Crystal	Space group	System	Theory	Remark	Result
amorphous SiO2 with 4.1 OH per nm²	-	etch step (*O)3Si(OH) + HF(g) + NH3(g) → (*O)2SiF(OH) + *OH + NH3(g) (HF breaking the Si-O back bond, with NH3 as the proton's relay), at a site where one Si atom starts bonded to O at 1.60, O at 1.63, O at 1.64, O at 1.64 Å, 1.45 nm² cell	r2SCAN+rVV10	this method missed its lab check on barriers; a higher saddle may lie on the way; one patch of a glass that a learned potential made; one site of one small amorphous model; the saddle covers only a later part of the step; the surface is metastable, as it has a lower form	forward activation barrier starting from the adsorbed reactant 0.77 eV; apparent activation barrier relative to the separated reactants -1.06 eV
bare Ir(111) slab	-	N atom (bonded to 2 H, and to 2 Ir of the surface) of intact adsorbed NH2, coverage 0.98 per nm²	r2SCAN on r2SCAN+rVV10 geometries	-	Bader effective charge of nitrogen in the ground state -1.11 e; Bader charge on core-ionised N, counting the hole's positive charge -1.20 e; adsorbate Bader electron gain in the core-hole state (overstates charge transfer) 0.68
a-Al₂O₃ with a surface OH coverage of 7.2 per nm²	-	Mo(CO)6 adsorbed on a full inhibitor layer of butyltrihydroxysilane (bound by Si(nBu)(OH)3 + OH* → SiC4H11O3* + H2O; 3.6 per nm²), less one molecule per cell,, 1.11 nm² cell, gas at 10 Pa	transition-state theory on rev-vdW-DF2//r2SCAN+rVV10	not checked against measurements; one patch of a glass that a learned potential made; the reference layer relaxed to a lower form; the slab has a lower form; with estimated vibrations	log10 of the fractional coverage of physisorbed or chemisorbed intact molecules in equilibrium with the gas at 250 °C, not counting reactions -7.7
amorphous InGaZnO4 (cooled at 270 K/ps)	-	In atom (bonded to 6 O; 3.70 Å from the defect) at an O vacancy holding two H (charge +2; as one H on metal and a hydroxyl; the missing O was bonded to 2 In, 1 Ga and 1 Zn; nearest metals Ga at 1.7 Å, Zn at 2.2 Å, In at 2.3 Å, In at 2.3 Å and In at 3.7 Å)	HSE06 on r2SCAN geometries	such values missed their lab check, which had only other elements; a learned potential made the glass	¹¹⁵In nuclear quadrupole coupling constant (C_Q) 200 MHz
hcp Ru(101̄1) with 7.6 × 10¹⁴ O atoms/cm², randomly deposited and annealed	-	mean of 2 samples, cut with its top layer 0.34 Å above the next, 105 Å² surface cell	PBEsol + Boltzmann transport	the same calculation in r2SCAN missed its lab check	diffuse scattering fraction 1 - p (0 for specular scattering) 0.881; resistivity increase due to surface scattering times film thickness, per surface, for thick films, averaged over the direction of current flow 7.98 μΩ cm nm; resistivity size-effect coefficient per surface, Δρ × t, thick-film limit, transport along [12̄10] 8.07 μΩ cm nm; resistivity size-effect coefficient per surface, Δρ × t, thick-film limit, transport along [101̄2̄] 7.89 μΩ cm nm
Cu	Fm3̄m, no. 225	Bi replacing Cu at the peak of the γ-surface path for a 1/2[11̄0] displacement on (110)	PBEsol on r2SCAN geometries	not checked against measurements	segregation energy at the site closest to the fault plane (negative = bound) -0.448 eV
an extra N atom in amorphous MoN	-	mean over cells	r2SCAN	not checked against measurements; the glass itself settled at a saddle, which makes this unsure; one hop may have a higher saddle; the chain of hops may not join up in DFT; leaves out a cell with no converged saddle; exchange with the host's own atoms wasn't searched, and may be easier; a learned potential made the glass	zero-point correction to the activation energy of permeation (from N2 gas) 0.00 eV
Hf(OEt)4 adsorbed on 4H-SiC(0001), with one OH on each top Si atom	-	coverage 0.56 per nm², reacted: HfC8H21O4 (with H from the surface, on O)	ωB97M-V//r2SCAN+rVV10	not checked against measurements; an idealized termination; counts from the monomer, though the vapour can be largely dimers; other products may be lower	adsorption energy with surface reaction, referenced to the gas-phase molecule (exothermic negative) -2.05 eV
amorphous In-Ga-Zn oxide (In:Ga:Zn = 1:3:2)	-	O atom (bonded to 2 Ga and 1 Zn; 2.88 Å from the defect) at interstitial H (charge -1; as H on metal; nearest metals Zn at 1.6 Å, In at 2.1 Å, Ga at 2.4 Å, Ga at 3.1 Å and Ga at 3.2 Å)	r2SCAN	such values missed their lab check; a learned potential made the glass; usually not the lowest form at this charge; includes a lasting rearrangement of the glass	¹⁷O NMR quadrupolar coupling parameter C_Q 5.23 MHz; η (EFG) 0.66
rutile SnO₂	-	Sn monovacancy (V_Sn), charge -2, spin 1, about Ci symmetry, nucleus: Sn with 6 O at 1.93 to 2.12 Å, 2.1 Å from the atom with the most spin, mean of 2 alike	PBEsol on HSE06 geometries	this charge is never the stable one	spin-up minus spin-down electron count in the atom's Voronoi cell -0.006 electrons
Y-substituted Pbca ZrO₂ (antipolar orthorhombic), Y/(all cations) = 6.25%, compensating O vacancy site fraction = 1.56%	-	clamped to the polar phase's (001) plane at -1% biaxial strain, in its own lowest orientation, one quasi-random Zr30Y2O63 cell	LDA	not checked against measurements	pseudocubic short-axis length 4.981 Å; intermediate axis length of the pseudocubic unit cell 5.086 Å; longest pseudocubic lattice parameter 5.168 Å
the Σ43 (335)[1-10] symmetric tilt grain boundary in CsCl-type RuAl	-	-	r2SCAN	-	nearest-neighbor Al-Al distance (shortest) 2.66 Å; d_min(Al-Ru) 2.40 Å; nearest-neighbor Ru-Ru distance (shortest) 2.30 Å
clean w-ZnO(101̄0)	-	ligand transfer O* + COF2 → O-COF* + F*, which hands F to a top Zn atom (originally bonded to 3 O), 1.34 nm² cell	rev-vdW-DF2//r2SCAN+rVV10	not checked against measurements	forward activation barrier starting from the adsorbed reactant 0.15 eV; apparent activation barrier relative to the separated reactants -1.03 eV; reverse activation energy 1.07 eV
RhSi	Pnma, no. 62	vacancy-mediated Rh self-diffusion jump, 3.01 Å jump with fractional vector 0, -0.5, 0.4	PBEsol	not checked against measurements	saddle-point energy relative to the initial state 3.28 eV
InP(001) 2×2 surface under H coverage	-	reaction Al(CH3)3(g) + H* → Al(CH3)2* + CH4(g) (exchange with a surface group; the molecule's C atom bonds to the surface group's H atom, and the rest of the molecule stays on the surface) at a surface P atom, one H on each dimer, 1.39 nm² cell	RPBE//r2SCAN+rVV10	not checked against measurements	surface reaction barrier from the adsorbed reactant, E_act 0.70 eV; relative energy of the transition state (zero = separated reactants) 0.51 eV; ΔE‡_rev (adsorbed products) 0.95 eV
a-HfO₂ with a surface OH coverage of 6.7 per nm²	-	reaction [C6H6N]* + HfI4 → I* + [C6H6N]HfI3 at a full inhibitor layer of aniline (bound by aniline + OH* → C6H6N* + H2O; 4.2 per nm²), 1.19 nm² cell	optB88-vdW//r2SCAN+rVV10	not checked against measurements; one patch of a glass that a learned potential made	reaction energy with the products still adsorbed, referenced to the separated reactants -0.51 eV; reaction energy from the separated reactants to the separated products 0.50 eV